all-amorphous ZrO2-on-Al2O3 stack, O vacancy (charge +2; 1.7 Å into the amorphous ZrO2 from the interface; nearest its centre are O at 1.4 Å, Al at 1.6 Å and O at 1.7 Å) in a stack by PBEsol on HSE06 geometries (remark: atoms' shifts narrowly missed their lab check; one small model of the interface; includes a wider rearrangement of the stack) => defect-induced initial-state O 1s core-level shift for one atom 1.4 Å from the defect center 0.36 eV, defect-induced initial-state Al 2p core-level shift for one atom 1.6 Å from the defect center 0.20 eV, defect-induced initial-state O 1s core-level shift for one atom 1.7 Å from the defect center 0.32 eV, defect-induced initial-state Zr 3d core-level shift for one atom 2.4 Å from the defect center 0.07 eV, defect-induced initial-state O 1s core-level shift for one atom 2.6 Å from the defect center 0.31 eV, defect-induced initial-state O 1s core-level shift for one atom 2.8 Å from the defect center 0.39 eV